Calculated properties

crystal; space group; system; theory; remark; result; experimental value
(101̄0) w-boron nitride surface; P6₃mc; 8.8 Å thick; HSE06; -; calculated band gap Eg 5.17 eV; bulk BN (hexagonal, P63/mmc): band gap = 5.96 eV
HfZrO4; P-4m2; F substituting for O (next to 2 Hf), 1 in 16; PBE; -; "total magnetic moment per cell 0.969 Bohr magnetons; highest spin moment of any atom 0.139 Bohr magnetons"; -
CaFCl; P3m1; 2D slab, 1L; PBE+D3(BJ); -; effective mass of electrons 0.88 m_e; -
Ti₂MoCo₂Si₃; Cmcm; -; r²SCAN; -; formation energy per atom -0.67 eV/atom; -
(110) FeCo₃B₂ surface; Fmm2; 3.6 Å thick; r²SCAN; doubtful: it includes the strain energy of another functional's geometry; surface energy σ 2.57 J/m²; -
Sb₄TeS₅; -; 2D slab; HSE06+D3(BJ); doubtful: it includes the strain energy of another functional's geometry; ΔE_mix vs. isostructural 2D Sb₂Te₃ and 2D Sb₂S₃ 20.94 meV/atom; -
(100) GeSiO₄ surface; Pmn2₁; 8.3 Å thick; r²SCAN; doubtful: it includes the strain energy of another functional's geometry; surface energy σ 2.38 J/m²; -
NbMo2S3Se3; P3m1; neutral S-on-Mo antisite (site 1 of 2), 36-atom cell; LDA; doubtful; average DOS within approximately ±0.4 eV of the Fermi level 0.390 states/eV per atom; -
CoTi; -; (110) surface slab, approx. thickness 8 Å, Mn instead of the outermost Ti; LDA; -; magnetization M 1.07 μ_B/atom; -
Al2S3; Cc; N substituting for S (site 3 of 3), 1 in 18; r²SCAN; -; "total magnetic moment per cell 1 Bohr magnetons; highest spin moment of any atom 0.565 Bohr magnetons"; -
Mn₂Fe₂Co; C2/m; -; r²SCAN; -; "average DOS within approximately ±0.2 eV of the Fermi level 0.866 states/eV per atom; degree of spin polarisation around EF 46.94 %; highest spin moment of any atom 2.480 Bohr magnetons"; -
(100) PtRu₂GaAl₂ surface; Cmmm; 6.4 Å thick; r2SCAN+rVV10+SOC; doubtful: it includes the strain energy of another functional's geometry; surface energy σ 2.47 J/m²; -